First-principles data

Formula  Symmetry  Theory  Magnetic moment [μ_B/atom]
CoFeAs₄  P2/m  DFT-r2SCAN  0.00
BaNiAtO6  C2  r²SCAN+U  0.11
Ba2EuCu3O7  Pmmm  DFT-r2SCAN  0.00
PtIrNi₆  P4/mmm  DFT-r2SCAN  0.78
VTl₂Br₄F₂  I4/mmm  r²SCAN+U+rVV10  0.00
AlMnSr₂O₆  Fm3̄m  r²SCAN+U  0.40
GaNiAtO₆  P3̄1c  r²SCAN+U  0.00
CrKCl₂F  P4/mmm  r²SCAN+U  0.00
In₂FeSc₆  P6̄2m  DFT-r2SCAN  0.12
PdNiTeO₆  P4₂nm  r²SCAN+U  0.00
CsCl-type CdGd  -  DFT-r2SCAN  3.93
Al₄Ir₅Mn  P4/mmm  DFT-r2SCAN  0.00
MoSiP3O11  R-3c  r²SCAN+U  0.00
GaRuMnMg  F4̄3m  DFT-r2SCAN  0.00
Fe₆TiP₄  P6̄m2  DFT-r2SCAN  0.00
K₃CrP₂O₈  C2/m  r²SCAN+U  0.00
CoPd4Pt3  C2/m  DFT-r2SCAN  0.57
MnTe₂  R3̄m  r²SCAN+rVV10  1.04
TiFrSe₂  C2/c  r²SCAN+rVV10  0.00
IrRh₂Fe  I4̄m2  DFT-r2SCAN  0.00
ZrMg₆Sc₅  Cmmm  DFT-r2SCAN  0.00
Mn₃Cr  P4/mmm  DFT-r2SCAN  0.11
Ni2IrPt  P4/mmm  DFT-r2SCAN  0.00
NbV5Ru4  P4/mmm  DFT-r2SCAN  0.00